Calculated properties

harmonic transition-state theory on r²SCAN+rVV10//rev-vdW-DF2 gives the reaction Ru(cod)(CO)3* + O* → Ru(cyclo[CCH2CH2CHCHCH2CH2CH])(CO)3* + OH* on Ru(0001) (cod: 1,5-cyclooctadiene) (remark: the same calculation in rev-vdW-DF2 missed its lab check on barriers; a ligand is bound by another atom than usual; only an estimate, as no saddle converged) a log10(k$_{f}$/s⁻¹) at 200 °C, per site at unit coverages of -6.3, a log10(k$_{f}$/s⁻¹) at 300 °C, per site at unit coverages of -2.7, a log10(k$_{f}$/s⁻¹) at 400 °C, per site at unit coverages of -0.1 and a log10 of the reverse rate constant in s⁻¹ at 300 °C, per site at unit coverages of -2.5. optB88-vdW//rev-vdW-DF2 predicts that the dissociation of adsorbed NH$_{3}$ into adsorbed NH$_{2}$ and H on CH$_{2}$CHCH$_{2}$-precovered Rh(111) (3.0 CH$_{2}$CHCH$_{2}$ per nm²) (slab area 1.01 × 10⁻¹⁴ cm² per cell) (remark: the same calculation in rev-vdW-DF2 missed its lab check on clean surfaces' barriers) has a forward activation barrier from the adsorbed reactant of 1.26 eV, a reverse E$_{a}$ relative to isolated adsorbed products of 1.19 eV, a TS energy vs. gas-phase reactant of 0.48 eV and a change in transition-state energy from the clean surface, with both energies relative to the gas of 0.19 eV. r²SCAN molecular dynamics gives one impact of a neutral 6.8 eV Xe atom on bare Pt(111) slab (incident at 30° from the normal, on a line that passes 0.39 Å from Pt at the top and 0.99 Å from Pt 2.3 Å below the top, slab at 0 K) (remark: one trajectory, not a mean) a maximum penetration depth of Xe below the topmost surface atom (negative if above it) of -1.84 Å, a projectile–Pt distance of closest approach of 2.06 Å and a largest kinetic energy acquired by a recoiling Pt atom of the target of 3.29 eV. LAK on r²SCAN geometries predicts that an In atom (bonded to 5 O at 2.07 to 2.32 Å) (the higher in coupling of 2 such) in In-Ga-O in the amorphous phase (In:Ga at. ratio 3:1) (melt-quench model no. 4, without defects) (remark: such values missed their lab check, which had only other elements; a learned potential made the glass) has a C_Q(¹¹⁵In) of 387 MHz. non-spin-polarized r²SCAN+rVV10//rev-vdW-DF2 gives the reaction cod* → cyclo[CH2CH2CHCHCH2CHCHCH]* + H* on IrAl(110) (cod: 1,5-cyclooctadiene) (remark: the same calculation in rev-vdW-DF2 missed its lab check; these minima needn't be the lowest) a forward E$_{b}$ with the local minimum just ahead of the TS on the path as initial state of 0.826 eV and a reverse barrier from the local minimum just after the transition state of 0.665 eV. HSE06 on r²SCAN geometries predicts that an O atom (bonded to 3 In and 1 Zn; 2.45 Å from the defect) at interstitial H (charge -1; as H on metal; nearest metals Zn at 1.6 Å, In at 2.3 Å, In at 2.5 Å, Zn at 2.8 Å and In at 3.1 Å) in In-Zn-O in the amorphous phase (In:Zn at. ratio 1:2) (remark: such values missed their lab check; a learned potential made the glass; the structure isn't a minimum in HSE06; usually not the lowest form at this charge; includes a lasting rearrangement of the glass) has a ¹⁷O quadrupole coupling constant (C_Q) of 1.92 MHz. r2SCAN meta-GGA gives Se on O's site in alpha-Al2O3 (R-3c) (net spin 0 μB at charge +2 and 1 μB at charge +1) (remark: one charge is never the lowest (negative U); a lower electronic state was found; such values missed their lab check) a reorganization energy in charge state +2, from the optimized geometry of charge state +1 of 1.71 eV and a reorganization energy in charge state +1, from the optimized geometry of charge state +2 of 2.65 eV. HSE06 on r²SCAN geometries gives Bi-substituted SiGe (F-43m, Si-site dopant fraction 6.25%, dopant concentration 1.5×10²¹ cm⁻³) (chemically ordered alloy, periodic neutral impurities, r2SCAN lattice of the undoped host, spin-orbit coupling neglected) (remark: this method missed its lab check) a calculated bandgap shift of the undoped host with the same number of added electrons and a uniform compensating background of -0.057 eV.